{"compound": "FePtCuNi2", "space_group": "Cm", "system": "R3m-ordered, unlike-pair fraction 40%", "method": "r²SCAN", "remark": "doubtful: it includes the strain energy of another functional's geometry", "ΔE relative to the Pm ordered structure (47% unlike pairs) [meV per atom]": -24.08}